Relaxed structures from a DFT study of P on Si's site at the Si core of the Frank partial of vacancy type in SiC (P63mc)

They can include metastable forms and reference structures, such as a clean host or a free molecule. Learned potentials proposed many of the starting structures, and made any amorphous part.

The defect in the dipole's cell (C360PSi359, charge +1), relaxed in r2SCAN:
720
Lattice="15.9459 -19.0004 0.0069 16.0182 19.0004 0.1043 0 0 12.3107" pbc="T T T"
C 15.934 -9.076 0.031
Si 19.471 -8.438 0.049
C 21.251 -8.997 0.052
C 14.196 -6.489 0.051
C 19.48 -6.548 0.072
Si 15.981 -5.931 0.069
Si 21.232 -5.874 0.074
C 16.032 -4.06 0.106
C 21.252 -4.003 0.096
C 10.711 -3.707 0.068
Si 17.793 -3.439 0.111
Si 12.55 -3.336 0.104
C 23.19 -1.426 0.08
C 8.99 2.863 0.12
Si 21.247 3.996 0.148
C 10.689 5.604 0.117
Si 7.117 5.744 0.067
C 16.011 5.931 0.124
C 21.276 5.853 0.107
Si 12.458 6.374 0.12
Si 17.77 6.573 0.116
C 7.126 7.653 0.064
C 12.467 8.254 0.097
C 17.768 8.465 0.091
Si 10.659 8.678 0.087
Si 15.991 9.079 0.091
C 10.661 10.564 0.065
C 17.879 -1.566 0.151
C 12.695 -1.511 0.188
Si 10.983 -0.87 0.237
Si 16.134 -0.935 0.162
Si 21.355 -0.909 0.165
C 16.129 0.93 0.195
Si 14.391 1.55 0.209
Si 19.539 1.554 0.225
C 14.296 3.41 0.164
C 19.494 3.422 0.158
Si 10.735 3.744 0.155
Si 16.032 4.058 0.154
C 11.046 0.918 0.295
C 21.283 0.916 0.308
Si 9.225 1.023 0.399
Si 6.356 0.231 1.222
C 4.492 -0.356 1.344
C 7.999 -3.315 1.406
C 2.626 -2.9 1.443
Si 4.457 -2.305 1.417
Si 0.791 0.325 1.423
C 25.201 0.397 1.354
C 16.781 -16.753 1.468
C 18.616 -14.201 1.519
C 13.225 -14.047 1.499
Si 15.028 -13.493 1.512
Si 20.406 -13.52 1.547
C 15.038 -11.574 1.542
C 9.73 -11.1 1.518
Si 13.284 -10.824 1.536
C 7.945 -8.385 1.501
Si 11.513 -8.146 1.538
C 6.165 -5.672 1.476
Si 7.97 -5.221 1.462
P 24.23 -1.14 1.534
C 30.891 -0.306 1.536
Si 27.189 0.51 1.484
C 6.349 2.285 1.479
Si 2.665 2.877 1.468
C 20.4 -11.589 1.574
Si 18.606 -10.999 1.561
C 18.597 -9.098 1.581
C 13.265 -8.932 1.554
C 23.923 -8.748 1.6
Si 16.828 -8.459 1.577
Si 22.116 -8.311 1.596
C 16.844 -6.569 1.604
C 22.116 -6.438 1.61
C 11.52 -6.265 1.557
Si 18.607 -5.94 1.614
Si 13.339 -5.832 1.592
Si 23.863 -5.728 1.6
C 18.647 -4.065 1.643
C 13.4 -3.983 1.639
C 23.843 -3.896 1.596
Si 20.391 -3.41 1.642
Si 9.818 -3.01 1.61
Si 25.481 -3.01 1.588
C 29.106 -2.931 1.565
C 27.345 2.498 1.562
Si 29.181 3.016 1.574
Si 8.039 3.306 1.633
Si 23.875 3.803 1.578
C 8.029 5.217 1.618
C 23.932 5.646 1.588
Si 25.753 6.004 1.601
Si 9.777 6.095 1.647
Si 20.414 6.512 1.644
C 9.796 7.981 1.629
Si 7.981 8.37 1.606
C 15.122 8.424 1.635
C 20.417 8.393 1.622
Si 23.994 8.727 1.608
Si 13.329 8.941 1.631
Si 18.654 9.08 1.625
C 13.317 10.843 1.608
C 18.641 10.978 1.606
Si 11.51 11.296 1.602
Si 22.202 11.418 1.602
Si 16.858 11.634 1.604
C 11.492 13.219 1.589
C 16.84 13.557 1.582
Si 13.219 14.089 1.58
Si 18.639 14.175 1.575
Si 14.974 16.755 1.553
Si 15.183 -3.418 1.65
C 15.282 -1.554 1.699
C 20.494 -1.547 1.685
Si 13.552 -0.915 1.725
Si 18.728 -0.936 1.695
Si 16.958 1.563 1.733
C 11.681 3.321 1.706
C 16.897 3.439 1.697
C 22.091 3.363 1.692
Si 13.411 3.99 1.698
Si 18.641 4.058 1.692
C 13.372 5.841 1.664
C 18.641 5.933 1.659
Si 15.125 6.537 1.659
C 9.952 -1.179 1.805
C 13.572 0.926 1.758
C 18.699 0.927 1.752
Si 11.831 1.506 1.809
Si 22.157 1.526 1.89
C 8.766 -0.068 2.046
C 7.283 -0.558 2.611
Si 7.181 -2.508 2.9
Si 3.567 0.306 2.916
Si 24.451 1.281 2.858
C 14.037 -16.694 3.003
Si 15.873 -16.098 3.012
C 15.911 -14.174 3.046
Si 12.38 -13.299 3.044
Si 8.846 -7.847 3.04
C 8.833 -5.948 3.018
Si 5.313 -4.945 3.007
C 5.345 -3.002 2.967
C 1.717 -0.324 2.953
C 28.056 -0.274 3.042
C 3.585 2.237 2.998
Si 5.405 2.907 3.026
Si 17.712 -13.557 3.061
C 17.715 -11.638 3.093
C 12.382 -11.386 3.07
Si 15.94 -10.972 3.086
Si 21.263 -10.888 3.121
Si 10.637 -10.568 3.06
C 15.934 -9.076 3.108
C 21.251 -8.997 3.129
C 10.599 -8.677 3.07
Si 14.177 -8.367 3.101
Si 19.471 -8.438 3.126
Si 24.797 -8.047 3.141
C 14.196 -6.489 3.128
C 19.48 -6.547 3.149
C 24.796 -6.17 3.139
Si 15.981 -5.931 3.146
Si 10.661 -5.57 3.095
Si 26.515 -5.273 3.132
C 10.711 -3.707 3.145
Si 22.989 -3.34 3.137
C 26.473 -3.311 3.118
Si 28.162 -2.326 3.098
C 23.193 -1.418 3.066
Si 29.966 0.357 3.072
C 24.698 3.09 3.091
Si 26.542 3.323 3.113
C 5.382 4.871 3.079
C 26.6 5.243 3.135
Si 7.117 5.744 3.144
Si 23.074 6.333 3.139
C 7.126 7.653 3.142
C 23.077 8.206 3.145
C 10.661 10.564 3.142
C 21.303 10.849 3.143
C 15.973 10.983 3.147
Si 14.174 11.553 3.142
Si 19.538 11.589 3.141
C 14.145 13.496 3.122
C 19.528 13.509 3.119
Si 15.929 14.189 3.117
C 15.901 16.118 3.095
Si 17.728 16.752 3.083
Si 21.233 -5.873 3.153
C 16.032 -4.06 3.183
C 21.254 -4 3.171
Si 17.793 -3.439 3.189
Si 12.55 -3.336 3.182
C 17.878 -1.565 3.229
Si 16.134 -0.935 3.24
Si 21.355 -0.906 3.217
C 8.99 2.863 3.198
C 14.296 3.41 3.242
C 19.493 3.422 3.236
Si 10.735 3.744 3.233
Si 21.246 3.997 3.227
Si 16.032 4.058 3.232
C 10.689 5.604 3.195
C 16.011 5.931 3.202
C 21.275 5.854 3.185
Si 12.458 6.374 3.198
Si 17.77 6.573 3.194
C 12.467 8.254 3.175
C 17.768 8.465 3.169
Si 10.659 8.678 3.165
Si 21.321 8.96 3.156
Si 15.991 9.079 3.169
C 12.695 -1.511 3.266
Si 10.983 -0.87 3.314
C 16.129 0.93 3.272
Si 14.391 1.55 3.287
Si 19.535 1.553 3.303
C 11.046 0.918 3.373
C 21.274 0.915 3.383
Si 9.225 1.023 3.477
Si 6.356 0.231 4.3
C 4.492 -0.356 4.422
C 25.261 0.464 4.425
C 16.781 -16.753 4.545
Si 7.97 -5.221 4.539
C 7.999 -3.315 4.484
C 2.626 -2.9 4.521
Si 4.457 -2.305 4.494
Si 0.791 0.325 4.501
Si 2.664 2.877 4.546
C 18.616 -14.201 4.597
C 13.232 -14.039 4.577
Si 15.031 -13.488 4.59
Si 20.406 -13.52 4.625
C 15.04 -11.571 4.62
C 9.73 -11.098 4.595
Si 18.606 -10.998 4.639
Si 13.285 -10.822 4.613
C 13.265 -8.931 4.632
C 7.944 -8.385 4.579
Si 11.513 -8.146 4.616
C 11.52 -6.265 4.634
C 6.165 -5.672 4.553
C 29.104 -2.932 4.641
Si 24.249 -1.099 4.623
C 30.89 -0.306 4.614
Si 27.192 0.536 4.559
C 6.349 2.285 4.557
C 27.365 2.52 4.64
Si 14.972 16.756 4.63
C 20.4 -11.589 4.651
C 18.597 -9.097 4.658
C 23.923 -8.748 4.678
Si 16.828 -8.459 4.654
Si 22.116 -8.31 4.674
C 16.844 -6.568 4.682
C 22.116 -6.438 4.688
Si 18.608 -5.94 4.692
Si 13.339 -5.832 4.669
Si 23.862 -5.716 4.68
C 18.649 -4.064 4.72
C 13.4 -3.983 4.716
C 23.842 -3.888 4.675
Si 15.183 -3.418 4.728
Si 20.396 -3.408 4.721
Si 9.818 -3.01 4.688
Si 25.495 -2.978 4.677
Si 29.189 3.028 4.653
Si 8.039 3.306 4.71
Si 23.875 3.804 4.656
C 8.029 5.217 4.696
C 23.933 5.647 4.665
C 13.372 5.841 4.741
C 18.641 5.933 4.736
Si 25.754 6.005 4.679
Si 9.777 6.095 4.725
Si 15.125 6.537 4.737
Si 20.414 6.513 4.722
C 9.796 7.981 4.706
Si 7.981 8.371 4.684
C 15.122 8.424 4.712
C 20.417 8.393 4.699
Si 23.994 8.727 4.686
Si 13.328 8.941 4.709
Si 18.654 9.08 4.703
C 13.317 10.844 4.685
C 18.641 10.978 4.684
Si 11.509 11.298 4.678
Si 22.202 11.419 4.679
Si 16.858 11.635 4.681
C 11.491 13.223 4.662
C 16.84 13.557 4.66
Si 13.218 14.089 4.657
Si 18.639 14.175 4.653
C 15.282 -1.554 4.777
C 20.507 -1.546 4.754
Si 13.553 -0.915 4.803
Si 18.736 -0.937 4.769
C 13.572 0.926 4.835
C 18.699 0.927 4.831
Si 16.959 1.563 4.811
C 11.681 3.321 4.784
C 16.897 3.439 4.775
C 22.092 3.36 4.768
Si 13.411 3.99 4.775
Si 18.64 4.058 4.77
C 9.953 -1.179 4.883
Si 11.831 1.506 4.887
Si 22.166 1.518 4.96
C 8.766 -0.069 5.124
C 7.283 -0.558 5.689
Si 24.48 1.281 5.913
C 5.345 -3.002 6.044
Si 7.181 -2.508 5.978
C 1.717 -0.324 6.03
Si 3.567 0.306 5.994
C 14.04 -16.691 6.081
Si 15.874 -16.097 6.09
C 15.912 -14.173 6.124
Si 17.712 -13.557 6.139
Si 12.382 -13.296 6.121
C 12.383 -11.384 6.148
Si 10.637 -10.567 6.137
C 10.6 -8.677 6.148
Si 8.846 -7.846 6.118
C 8.833 -5.948 6.096
Si 5.313 -4.945 6.085
C 28.058 -0.269 6.117
Si 29.963 0.358 6.15
C 3.585 2.237 6.076
Si 5.404 2.907 6.104
C 17.716 -11.638 6.171
Si 15.941 -10.97 6.164
Si 21.263 -10.888 6.199
C 15.935 -9.075 6.186
C 21.251 -8.997 6.207
Si 14.177 -8.366 6.178
Si 19.471 -8.437 6.204
Si 24.797 -8.043 6.218
C 14.196 -6.488 6.206
C 19.48 -6.548 6.227
C 24.798 -6.168 6.216
Si 15.981 -5.931 6.224
Si 21.233 -5.87 6.231
Si 10.661 -5.57 6.173
Si 26.52 -5.27 6.213
C 21.253 -4.001 6.25
C 10.711 -3.707 6.223
Si 22.986 -3.319 6.215
C 26.492 -3.338 6.205
Si 28.159 -2.331 6.178
C 23.156 -1.42 6.178
C 24.698 3.095 6.172
Si 26.545 3.329 6.19
C 5.382 4.871 6.157
C 26.601 5.248 6.213
Si 7.117 5.744 6.222
Si 23.074 6.333 6.217
C 7.126 7.653 6.22
C 23.077 8.206 6.223
C 17.768 8.465 6.247
Si 10.659 8.68 6.242
Si 21.321 8.96 6.234
Si 15.991 9.079 6.247
C 10.662 10.565 6.22
C 21.303 10.849 6.221
C 15.973 10.983 6.224
Si 14.174 11.553 6.22
Si 19.538 11.589 6.219
C 14.144 13.496 6.199
C 19.527 13.509 6.197
Si 15.928 14.189 6.195
C 15.9 16.118 6.172
Si 17.727 16.752 6.161
C 16.033 -4.06 6.26
Si 17.795 -3.439 6.266
Si 12.55 -3.336 6.26
C 17.882 -1.565 6.304
C 12.696 -1.511 6.344
Si 16.137 -0.935 6.317
Si 21.36 -0.911 6.306
C 8.99 2.863 6.276
C 14.296 3.41 6.319
C 19.494 3.423 6.313
Si 10.735 3.744 6.31
Si 21.247 3.994 6.303
Si 16.032 4.058 6.31
C 10.689 5.604 6.272
C 16.011 5.931 6.28
C 21.276 5.853 6.262
Si 12.458 6.374 6.275
Si 17.77 6.573 6.272
C 12.467 8.254 6.252
Si 10.983 -0.871 6.392
C 16.129 0.93 6.35
Si 14.391 1.55 6.365
Si 19.539 1.554 6.379
C 11.046 0.918 6.451
C 21.279 0.916 6.459
Si 9.225 1.023 6.554
Si 6.356 0.231 7.378
C 4.492 -0.356 7.499
C 25.26 0.462 7.499
C 16.781 -16.753 7.623
C 6.165 -5.672 7.631
Si 7.97 -5.221 7.617
C 7.999 -3.315 7.561
C 2.626 -2.9 7.598
Si 4.457 -2.304 7.572
Si 0.79 0.325 7.579
Si 27.189 0.535 7.633
C 6.349 2.285 7.634
Si 2.665 2.878 7.623
C 18.617 -14.201 7.674
C 13.232 -14.038 7.655
Si 15.032 -13.488 7.667
Si 20.406 -13.52 7.703
C 15.041 -11.57 7.697
C 20.4 -11.589 7.729
C 9.73 -11.097 7.673
Si 18.606 -10.998 7.717
Si 13.285 -10.822 7.691
C 18.597 -9.097 7.736
C 13.265 -8.93 7.71
Si 16.828 -8.458 7.732
C 7.944 -8.385 7.656
Si 11.513 -8.146 7.694
C 11.52 -6.264 7.712
Si 13.34 -5.832 7.747
Si 25.496 -2.978 7.746
C 29.107 -2.932 7.721
Si 24.233 -1.102 7.692
C 30.891 -0.305 7.691
C 27.365 2.521 7.717
Si 29.189 3.028 7.729
Si 23.876 3.806 7.734
C 23.933 5.649 7.744
C 11.495 13.214 7.743
C 16.839 13.557 7.737
Si 13.217 14.088 7.735
Si 18.638 14.175 7.731
Si 14.972 16.756 7.708
C 23.924 -8.747 7.756
Si 22.117 -8.309 7.751
C 16.844 -6.568 7.76
C 22.117 -6.438 7.765
Si 18.608 -5.939 7.769
Si 23.862 -5.713 7.755
C 18.648 -4.065 7.798
C 13.401 -3.983 7.794
C 23.842 -3.889 7.752
Si 15.184 -3.418 7.806
Si 20.394 -3.407 7.797
Si 9.818 -3.01 7.765
C 20.497 -1.545 7.839
Si 18.735 -0.936 7.85
Si 8.039 3.306 7.788
C 22.093 3.361 7.846
Si 18.641 4.058 7.847
C 8.029 5.217 7.774
C 13.372 5.841 7.819
C 18.641 5.933 7.814
Si 25.754 6.007 7.756
Si 9.777 6.095 7.802
Si 15.125 6.537 7.814
Si 20.414 6.512 7.799
C 9.796 7.981 7.784
Si 7.981 8.371 7.761
C 15.123 8.423 7.79
C 20.418 8.393 7.777
Si 23.994 8.727 7.764
Si 13.329 8.94 7.787
Si 18.655 9.08 7.781
C 13.318 10.842 7.763
C 18.641 10.978 7.761
Si 11.511 11.296 7.757
Si 22.202 11.418 7.757
Si 16.857 11.635 7.759
C 15.285 -1.554 7.855
Si 13.555 -0.916 7.881
C 13.572 0.926 7.913
C 18.699 0.927 7.907
Si 16.96 1.563 7.888
C 11.681 3.321 7.862
C 16.897 3.439 7.852
Si 13.411 3.99 7.853
C 9.952 -1.179 7.96
Si 11.831 1.506 7.964
Si 22.166 1.519 8.037
C 8.766 -0.069 8.202
C 7.283 -0.558 8.766
Si 24.477 1.281 8.979
C 5.345 -3.002 9.122
Si 7.181 -2.508 9.055
C 1.716 -0.324 9.108
Si 3.567 0.306 9.071
C 14.039 -16.691 9.159
Si 15.874 -16.097 9.168
C 15.912 -14.173 9.201
Si 17.712 -13.557 9.217
Si 12.382 -13.296 9.198
C 17.716 -11.638 9.248
C 12.383 -11.384 9.225
Si 15.941 -10.97 9.242
Si 10.637 -10.567 9.215
C 10.6 -8.677 9.226
Si 8.846 -7.847 9.195
C 8.833 -5.948 9.174
Si 5.313 -4.945 9.162
C 28.058 -0.268 9.195
Si 29.963 0.358 9.227
C 3.585 2.237 9.154
Si 5.404 2.907 9.182
C 5.382 4.871 9.235
Si 17.727 16.752 9.239
Si 21.263 -10.888 9.277
C 15.935 -9.075 9.264
C 21.251 -8.998 9.284
Si 14.177 -8.367 9.256
Si 19.471 -8.438 9.282
Si 24.797 -8.044 9.295
C 14.196 -6.489 9.284
C 19.48 -6.548 9.305
C 24.798 -6.169 9.293
Si 15.981 -5.931 9.302
Si 21.232 -5.87 9.306
Si 10.661 -5.57 9.251
Si 26.52 -5.271 9.287
C 16.033 -4.06 9.339
C 21.252 -4.001 9.327
C 10.711 -3.707 9.301
Si 17.795 -3.439 9.344
Si 12.55 -3.336 9.337
Si 22.986 -3.319 9.289
C 26.492 -3.339 9.282
Si 28.159 -2.331 9.254
C 23.156 -1.42 9.275
C 24.698 3.094 9.251
Si 26.545 3.328 9.265
C 26.601 5.247 9.29
C 10.689 5.604 9.35
Si 7.117 5.744 9.299
C 21.276 5.853 9.34
Si 23.074 6.332 9.295
Si 17.77 6.573 9.349
C 7.126 7.653 9.297
C 23.077 8.205 9.302
C 12.467 8.254 9.33
C 17.768 8.465 9.324
Si 10.659 8.68 9.32
Si 21.321 8.959 9.312
Si 15.991 9.079 9.324
C 10.662 10.565 9.299
C 21.304 10.849 9.299
C 15.973 10.983 9.302
Si 14.174 11.552 9.297
Si 19.538 11.589 9.296
C 14.144 13.496 9.278
C 19.527 13.509 9.274
Si 15.928 14.189 9.273
C 15.9 16.118 9.251
C 17.884 -1.565 9.387
C 12.696 -1.511 9.421
Si 16.138 -0.935 9.396
Si 21.36 -0.912 9.384
C 16.131 0.93 9.428
Si 14.392 1.55 9.442
C 8.99 2.863 9.353
C 14.296 3.41 9.397
C 19.493 3.423 9.39
Si 10.735 3.744 9.388
Si 21.247 3.995 9.38
Si 16.033 4.057 9.387
C 16.011 5.931 9.357
Si 12.458 6.374 9.353
Si 10.983 -0.871 9.47
C 11.046 0.918 9.528
C 21.276 0.916 9.536
Si 19.538 1.554 9.455
Si 9.225 1.023 9.632
Si 6.356 0.231 10.455
C 7.999 -3.315 10.639
Si 4.457 -2.305 10.65
C 4.492 -0.356 10.577
C 25.264 0.463 10.575
C 16.78 -16.753 10.701
C 13.231 -14.039 10.732
Si 15.031 -13.488 10.745
C 7.945 -8.385 10.734
C 6.165 -5.672 10.709
Si 7.97 -5.221 10.695
C 2.626 -2.9 10.676
Si 0.79 0.325 10.657
Si 27.191 0.537 10.708
C 6.349 2.285 10.712
Si 2.664 2.877 10.701
C 18.616 -14.201 10.752
Si 20.406 -13.52 10.78
C 15.04 -11.571 10.775
C 20.4 -11.589 10.807
C 9.73 -11.1 10.751
Si 18.606 -10.999 10.794
Si 13.285 -10.823 10.769
C 18.597 -9.098 10.814
C 13.265 -8.931 10.788
C 23.923 -8.748 10.833
Si 16.828 -8.459 10.81
Si 22.116 -8.31 10.828
Si 11.513 -8.146 10.771
C 16.844 -6.568 10.837
C 22.116 -6.439 10.843
C 11.52 -6.265 10.79
Si 18.608 -5.94 10.847
Si 13.339 -5.832 10.825
Si 23.862 -5.717 10.83
C 23.841 -3.89 10.829
Si 9.818 -3.01 10.843
Si 25.495 -2.982 10.816
C 29.104 -2.932 10.8
Si 24.253 -1.102 10.761
C 30.889 -0.306 10.769
C 27.365 2.52 10.794
Si 29.188 3.028 10.806
Si 23.876 3.8 10.811
C 23.933 5.643 10.824
Si 25.754 6.004 10.834
Si 7.981 8.37 10.838
Si 23.994 8.726 10.841
C 13.317 10.844 10.841
C 18.641 10.978 10.839
Si 11.509 11.297 10.836
Si 22.202 11.418 10.835
Si 16.858 11.634 10.837
C 11.492 13.222 10.825
C 16.84 13.557 10.815
Si 13.218 14.089 10.814
Si 18.639 14.175 10.808
Si 14.972 16.756 10.787
C 18.649 -4.064 10.877
C 13.4 -3.983 10.872
Si 15.183 -3.418 10.883
Si 20.396 -3.409 10.874
C 15.282 -1.554 10.932
C 20.511 -1.546 10.925
Si 18.738 -0.937 10.931
Si 8.039 3.306 10.865
C 11.681 3.321 10.939
C 16.898 3.438 10.93
C 22.091 3.36 10.924
Si 13.411 3.99 10.931
Si 18.641 4.058 10.925
C 8.029 5.217 10.851
C 13.372 5.841 10.897
C 18.641 5.933 10.892
Si 9.777 6.095 10.88
Si 15.125 6.537 10.892
Si 20.414 6.512 10.877
C 9.796 7.981 10.862
C 15.122 8.424 10.868
C 20.417 8.393 10.855
Si 13.328 8.941 10.864
Si 18.655 9.08 10.858
C 9.952 -1.179 11.038
Si 13.553 -0.916 10.958
C 13.572 0.926 10.991
C 18.702 0.927 10.987
Si 11.831 1.506 11.042
Si 16.961 1.563 10.967
Si 22.157 1.519 11.109
C 8.766 -0.068 11.279
C 7.283 -0.558 11.844
Si 24.452 1.271 12.041
Si 7.181 -2.508 12.133
Si 3.567 0.306 12.149
C 14.036 -16.694 12.237
Si 15.873 -16.098 12.246
Si 5.313 -4.945 12.24
C 5.345 -3.002 12.2
C 1.717 -0.324 12.186
C 3.585 2.237 12.232
C 15.911 -14.174 12.279
Si 17.712 -13.557 12.295
Si 12.379 -13.3 12.276
C 17.715 -11.638 12.326
C 12.381 -11.387 12.303
Si 15.94 -10.972 12.32
Si 10.636 -10.568 12.293
C 10.599 -8.678 12.304
Si 14.177 -8.367 12.334
Si 8.846 -7.847 12.273
C 8.833 -5.948 12.251
Si 10.661 -5.57 12.328
Si 28.162 -2.326 12.333
C 28.052 -0.273 12.273
Si 29.965 0.358 12.305
Si 5.405 2.907 12.259
C 24.694 3.076 12.335
Si 26.54 3.319 12.342
C 5.382 4.871 12.312
C 15.901 16.118 12.328
Si 17.728 16.751 12.316
Si 21.263 -10.888 12.354
Si 24.797 -8.047 12.372
C 24.796 -6.171 12.37
Si 26.516 -5.275 12.369
Si 22.985 -3.345 12.366
C 26.475 -3.314 12.367
C 26.598 5.24 12.369
Si 23.074 6.333 12.373
C 23.077 8.205 12.379
Si 21.321 8.96 12.389
C 21.304 10.849 12.376
C 15.973 10.983 12.38
Si 14.174 11.552 12.375
Si 19.538 11.589 12.374
C 14.145 13.496 12.355
C 19.528 13.509 12.352
Si 15.929 14.189 12.35
